| compound | space group | functional | formation energy [eV/atom] |
|---|---|---|---|
| Rh3Pt5 | I-4m2 | PET-OMAD-S (machine-learned potential) | 0.0 |